Simulation summary

pristine RuAl (110) facet, surface Ru atom (bonded to 6 Al and 4 Ru, and to N of the adsorbate; 0.2 Å above the adsorbate-free surface's top heavy atom; one of 2 alike) beside intact adsorbed SiMe2(NMe2)2, coverage 1.00 per nm² | RPBE ΔSCF on r2SCAN+rVV10 geometries (remark: its lab check passed, but had no case like this) | ruthenium 3d5/2 core-electron binding energy shift (ΔCEBE) from the same level in the substrate 0.14 eV